Computed values

Compound & Symmetry & System & Method & Result \\
\hline
ordered Ba$_{0.5}$Sr$_{0.5}$HfO$_3$ & Fm$\bar{3}$m, cubic & biaxial ε$_∥$ = -0.8%, (110) plane & DFT-PBEsol & density 8.097 g/cm³; mean distance to the nearest neighbour 2.222 Å; shortest distance from O to its first shell of neighbours 2.047 Å; longest distance from O to its first shell of neighbours 2.061 Å; strain normal to the (110) plane 0.554 % \\
CSi5 & P-6m2 & +0.5% biaxial strain in the (0001) plane & DFT-r2SCAN & lattice constant a 3.594 Å; lattice constant c 18.04 Å; density 2.508 g/cm³; mean distance to the nearest neighbour 2.135 Å; shortest distance from Si to its first shell of neighbours 1.927 Å; longest distance from Si to its first shell of neighbours 2.354 Å \\